First-principles data

| crystal | symmetry | experiment | method | crystal density [g/cm³] | cohesive energy [eV atom⁻¹] |
|---|---|---|---|---|---|
| PtMnF$_6$ | R$\bar{3}$, no. 148 | density 5.64 g/cm³ (LiSbF6 type, powder) | r2SCAN | 5.70 | 3.88 |